{"compound": "amorphous In-Ga-Zn oxide (In:Ga:Zn = 1:3:6)", "system": "O atom (bonded to 1 In, 1 Ga and 1 Zn; 2.47 Å from the defect) at interstitial H (charge -1; as H on metal; nearest metals Zn at 1.6 Å, In at 2.2 Å, Zn at 2.6 Å, Ga at 2.7 Å and Ga at 3.1 Å)", "method": "r²SCAN", "remark": "such values missed their lab check; a learned potential made the glass; usually not the lowest form at this charge; includes a lasting rearrangement of the glass", "¹⁷O quadrupolar coupling constant C_Q [MHz]": 3.86, "quadrupolar asymmetry": 0.28}
{"compound": "the intermediate in the aqueous oxidation of the Ge-H bond of Ge(GeH3)(OH)2-H (a cluster model of germanium) by H2O2", "system": "3 further explicit waters, etchant at 1 mol/L, multistep oxidation; at this point: adduct", "method": "ωB97M-V/SMD//B3LYP-D4", "Wiberg bond order (WBO) of the germanium–hydrogen bond to the leaving group": 0.90, "IAO charge on the central Ge atom [e]": 1.02, "IAO charge q(H) of the leaving atom [e]": -0.12}
{"compound": "InP", "space_group": "F-43m", "system": "interstitial F at the P core of the 90° Shockley partial, Burgers vector 1/6⟨112⟩, line along ⟨110⟩, glide plane (111), core structure: glide set, with the double-period reconstruction, one defect per 16.7 Å of line", "method": "HSE06 on r2SCAN geometries", "remark": "not checked against measurements", "lowest-formation-energy charge state in the dislocation core, EF at midgap [e]": -1, "lowest-formation-energy charge state in the bulk crystal, EF at midgap [e]": -1, "charge transition level ε(+1/-1) in the bulk, relative to the VBM [eV]": 0.38}
{"compound": "reaction Ru(hfac)2(CO)2* → Ru(hfac)2(CO)* + CO* on Ru(0001) precovered with 12.6 Si per nm²", "system": "1.59 nm² cell, hfac: hexafluoroacetylacetonate", "method": "rev-vdW-DF2", "remark": "this method missed its lab check on clean surfaces' barriers; an adsorbed state may be short-lived; the layer has a lower arrangement that the search missed; the surface itself rearranges; the search may have missed a lower arrangement of the layer", "activation barrier relative to the adsorbed reactant [eV]": 0.99}
{"compound": "wurtzite AlN", "space_group": "P63mc, hexagonal", "system": "Ru incorporated on the Al sublattice, charge 0, spin 1/2, about C1 symmetry, nucleus: Ru with 4 N at 2.01 to 2.10 Å, part of the defect and with the most spin", "method": "r2SCAN on HSE06 geometries", "remark": "not checked against measurements", "¹⁰¹Ru quadrupole coupling constant CQ [MHz]": -131}
{"compound": "alpha-quartz SiO2", "space_group": "P3221", "system": "As on Si's site next to C on O's site, net spin 0 μB at charge -1 and 1 μB at charge -2, in a metastable form at charge -1", "method": "DD-r2SCAN + one-dimensional multiphonon theory with HSE06 coupling", "remark": "it has rearranged away from the named sites; one charge is never the lowest (negative U); the pair isn't bound at some charges; the repulsion is overstated; such values missed their lab check badly, and real capture can be far faster", "σn (direct multiphonon, 300 K, q = -1) [cm²]": 4.3e-22}
{"compound": "the reaction C2H4* → CH2CH* + H* on Al/Cu-terminated η2-CuAl(001) (axes b < c < a)", "method": "optB88-vdW//rev-vdW-DF2", "remark": "not checked against measurements", "reaction energy with each species adsorbed separately [eV]": 0.73}
{"compound": "polar Pca2₁ phase of Hf0.5Zr0.5O2 with 12.5 cat.% Ti", "system": "epitaxially strained to the (001) plane of the polar phase at -2% biaxial strain, in its own lowest-energy orientation, single Hf14Zr14Ti4O64 SQS", "method": "r2SCAN+rVV10", "ECN of O": 3.3, "mean bond length around O [Å]": 2.111}
{"compound": "single Cu adatom on Ta(110) with 0.25 ML Mg substituted into the top layer", "method": "transition-state theory on RPBE with r2SCAN+rVV10's prefactor", "remark": "not checked against measurements; the added element's arrangement is assumed; the prefactor is assumed, and may be tenfold off", "per-path rate constant for adatom exchange with a surface atom at 25 °C [s⁻¹]": 3e-05, "per-path rate constant for adatom exchange with a surface atom at 100 °C [s⁻¹]": 0.077, "per-path rate constant for adatom exchange with a surface atom at 250 °C [s⁻¹]": 590, "per-path rate constant for adatom exchange with a surface atom at 400 °C [s⁻¹]": 84000}
{"compound": "aqueous scission of the Si-Si bond in Si(OH)2-Si by water, assisted by NH3, on the edge of a 10-atom silicon cage terminated with H, a cluster model of Si (100)", "system": "explicit solvation by 3 further H2O, 1 mol dm⁻³ etchant, by an associative mechanism", "method": "r2SCAN-D4/SMD//B3LYP-D4", "remark": "this method missed its lab check", "G(product complex) − G(separated reactants) at 25 °C [kJ/mol]": -77.9}
{"compound": "dissociation of adsorbed RhCl(CO)2 into adsorbed Rh(CO)2 and Cl on B-precovered Rh(211) (10.3 B atoms per nm²)", "system": "A = 1.07 nm²", "method": "r2SCAN+rVV10//rev-vdW-DF2", "remark": "the same calculation in rev-vdW-DF2 missed its lab check on clean surfaces' barriers; it may split as it lands; the slab's lower magnetic state isn't used", "activation barrier relative to the adsorbed reactant [eV]": 0.27}
{"compound": "SiF2 adsorbate on a bare m-ZrO2(-111) slab", "system": "molecularly adsorbed at 0.75 per nm²", "method": "RPBE-D3//r2SCAN+rVV10", "remark": "not checked against measurements; electrons probably enter the slab's conduction band, so it's sensitive to the cell and method; a bond of the surface opens", "ΔE_ads (negative means binding) [eV]": -0.95}
{"compound": "cubic Y2O3", "space_group": "Ia-3", "system": "N on O's site next to Si on Y's site, charge -1, spin 1/2, on the Y site with 6 O at a mean 2.28 Å, about C1 symmetry", "method": "r2SCAN on HSE06 geometries", "remark": "this charge is never the stable one", "spin population summed over all N atoms [electrons]": 0.00, "spin population summed over all O atoms [electrons]": 0.38, "spin population summed over all Si atoms [electrons]": 0.01, "spin population summed over all Y atoms [electrons]": 0.61}
{"compound": "pristine C54 TiSi2(001)", "system": "C atom (in CH3AlCl2; bonded to 3 H and Al, and to Ti of the surface) of reacted AlMeCl2 (inserted into a surface bond), coverage = 0.64/nm2", "method": "r2SCAN+rVV10", "remark": "the thin slab distorts; the surface is metastable, as it has a lower form; other products may be lower", "minimum bond distance r_min(C–H) [Å]": 1.09, "maximum C–H bond length [Å]": 1.11, "bond distance R(C–Al) [Å]": 2.07, "r(C_ads–Ti_surf) [Å]": 2.39, "height above the topmost non-hydrogen atom of the adsorbate-free surface [Å]": 2.3}
{"compound": "bare (111)-oriented platinum surface", "system": "Si atom (in Cl2Si; bonded to 2 Cl, and to 3 Pt of the surface) of reacted Si2Cl6 (split into Cl3Si (on Pt), Cl2Si (on Pt) and Cl (on Pt)), coverage = 0.94/nm2", "method": "PBEsol ΔSCF on r2SCAN+rVV10 geometries", "remark": "its lab check passed, but had no case like this; other products may be lower", "Si 2p3/2 core-level binding energy relative to EF (calibrated against one experimental peak) [eV]": 100.75}
{"compound": "Cu cluster with 4 atoms on θ-TaN(0001), the next N sites being fully occupied by NH", "system": "most stable horizontal arrangement", "method": "GGA-PBEsol", "remark": "the flat form may be barely stable, or a saddle; an idealized termination", "shortest intracluster Cu–Cu distance [Å]": 2.45, "d_min(H_surf) [Å]": 1.80, "sum of the Bader charges of the cluster atoms [e]": 1.04, "μ_spin(cluster), Hirshfeld [μ_B]": 0.0, "adhesion energy relative to the free cluster frozen in its supported geometry (positive = bound) [eV]": 2.09}
{"compound": "m-HfO2", "system": "pair made of Si incorporated on the Hf sublattice and Sc incorporated on the Hf sublattice, charge -2, C1 symmetry, local vibrational mode: the 2nd highest of 2, mainly a stretch of O-Si", "method": "r²SCAN", "remark": "its lab check passed, but had no case like this; may lie within the host's longitudinal optical band", "harmonic frequency [1/cm]": 839, "harmonic LVM frequency ω with ³⁰Si instead of ²⁸Si as the defect Si atom [1/cm]": 834}
{"compound": "the reaction OCHCC(O)O* → CHCC(O)O* + O* on Ir(100)", "method": "harmonic transition-state theory on RPBE//rev-vdW-DF2", "remark": "the barrier may be too low, as DFT didn't follow the whole path", "log10 of the rate constant of the forward reaction in s⁻¹ at 200 °C": 2.5, "log10 of the rate constant of the forward reaction in s⁻¹ at 300 °C": 4.4, "log10 of the rate constant of the forward reaction in s⁻¹ at 400 °C": 5.7, "common logarithm of the rate constant of the back reaction in s⁻¹ per site, at 300 °C and unit coverages": 4.9}
{"compound": "hydroxylated Al2O3(0001) of the α phase, with 15.3 bridging OH groups per nm²", "system": "reaction O-H* + PCl3 → O-PCl2* + HCl (first ligand exchange), simulation cell of area 1.37 nm²", "method": "transition-state theory on rev-vdW-DF2//r2SCAN+rVV10", "remark": "r2SCAN+rVV10 missed its lab check on barriers", "log10 of the gas-surface reaction rate per available site (s⁻¹) at a reactant partial pressure of 1 Torr and 100 °C": 1.0, "log10 of the gas-surface reaction rate per available site (s⁻¹) at a reactant partial pressure of 1 Torr and 200 °C": 1.1, "log10 of the gas-surface reaction rate per available site (s⁻¹) at a reactant partial pressure of 1 Torr and 300 °C": 1.2, "log10 of the gas-surface reaction rate per available site (s⁻¹) at a reactant partial pressure of 1 Torr and 400 °C": 1.3, "decadic logarithm of the unimolecular rate constant (s⁻¹) for reaction of the adsorbed complex at 100 °C": 5.6, "decadic logarithm of the unimolecular rate constant (s⁻¹) for reaction of the adsorbed complex at 200 °C": 7.1}
{"compound": "amorphous oxide of Ga and Zn in the atomic ratio 1:1", "system": "Ga atom (neighbours O at 1.80, 1.80, 1.87 and 1.88 Å; nearest metal Zn at 2.73 Å; 3.31 Å from the defect) at interstitial H (charge +1; as a hydroxyl; nearest metals Zn at 2.4 Å, Zn at 2.4 Å, Zn at 2.6 Å, Ga at 2.7 Å and Zn at 2.7 Å)", "method": "LAK ΔSCF on r2SCAN geometries", "remark": "not checked against measurements; a learned potential made the glass; includes a lasting rearrangement of the glass; without the cell's charged background, about 0.2 eV higher per unit of positive charge", "Ga 2p core-level binding energy shift relative to the Ga average in the defect-free film [eV]": -0.39}
{"compound": "bare rutile SnO2(110)", "system": "ordered monolayer of the thiol C11H22S (R-SH → RS* + H*, R = undec-10-enyl, H* on a surface anion)", "method": "rev-vdW-DF2", "remark": "this kind of calculation missed its lab check; sensitive to the slab's thickness", "grafting density σ with minimum energy per molecule (σ = 2.33, 3.11 or 4.66) [molecules/nm²]": 2.33}
{"compound": "reaction MoO2Br2 (gas) + 5/2 SiH4 (gas) → MoSi2 (solid) + 1/2 SiBr4 (gas) + 3 H2 (gas) + 2 H2O (gas)", "method": "optB88-vdW//rev-vdW-DF2", "remark": "this method missed its lab check, putting depositions too far uphill", "ΔE_rxn (electronic) [eV]": -1.95, "ΔG_rxn (200 °C, each gas at 1 bar) [eV]": -2.59, "ΔG_rxn (300 °C, each gas at 1 bar) [eV]": -2.77, "ΔG_rxn (400 °C, each gas at 1 bar) [eV]": -2.96}
{"compound": "transition state for the gas-phase protolysis reaction W(CH3)4(OH)2 + H2O → W(CH3)3(OH)3 + CH4", "system": "S = 0 pathway", "method": "ωB97X-D3(BJ)", "interatomic distance R(H-C) of the incipient bond [Å]": 1.36, "Mayer bond order of the developing hydrogen–carbon bond": 0.46}
{"compound": "4H-SiC", "system": "pair made of a C-site vacancy and O incorporated on the C sublattice, first defect on the hexagonal (h) and second on the cubic (k) C site, net magnetic moment 1 μB when the charge is +1 and 0 μB when it is 0", "method": "DD-r2SCAN", "remark": "such barriers missed their lab check, and real ones can be far lower", "ΔEb for electron capture, q = +1 (classical, from potential energy curves along the configuration coordinate) [eV]": 0.64, "Marcus electron-capture barrier, q = +1 [eV]": 0.59, "Marcus barrier for valence-band hole capture by the 0 charge state [eV]": 0.82}